Simulation summary

HSE06 run on Nb3Mo2CrC2N4 (space group Cm) finished: density of states within about 0.4 eV of the Fermi level = 0.232 states/eV per atom
PBEsol run on Ir₂V₃Zr₃ (space group Pmm2) finished: density of states within about 0.2 eV of the Fermi level = 0.950 states/eV per atom
WC run on In₅Ni₂Zr (space group I4/mmm) finished: density of states within about 0.2 eV of the Fermi level = 0.367 states/eV per atom
HSE06+D3(BJ) run on Bi₂S₄Sr (space group R3̄m) finished: volume = 25.2 Å³ per atom
r²SCAN run on O₆Ta₂V (space group P4₂/mnm), +2% biaxial strain in the (001) plane (remark: not the ground state) finished: net moment = 0.33 μB per atom
HSE06 run on AgCd₂GaTe₄ (space group I4̄2m) finished: calculated band gap = 1.40 eV
PET-OMat-S (machine-learned potential) run on LiRhSnTi (space group F4̄3m) finished: longitudinal speed of sound in a polycrystal = 5.318 km/s, transverse speed of sound in a polycrystal = 2.831 km/s, elastic Debye temperature = 376.7 K
r2SCAN0 run on Cd₃Pb₃Se₂Te₄ (space group Cm) finished: calculated band gap = 2.36 eV
PBEsol run on W3Au (space group Pm-3n) (remark: doubtful) finished: density of states within about 0.2 eV of the Fermi level = 0.627 states/eV per atom
HISS run on CoTa₅W₄ (space group P4/mmm) finished: density of states within about 0.2 eV of the Fermi level = 0.524 states/eV per atom
SCAN run on MoNb₂O₈ (space group Cmm2) finished: calculated band gap = 1.73 eV
HSE06 run on C5As4 (space group R3c), at 2 GPa finished: calculated band gap = 0.00 eV